Ta₂MgO₆ (C2/m) by DFT (r2SCAN) (remark: doubtful) => m_e* 1.63 m₀
Hg₂Zn₂Cd₂S₅Te (P1) by DFT-PBEsol => m_e* 0.08 m₀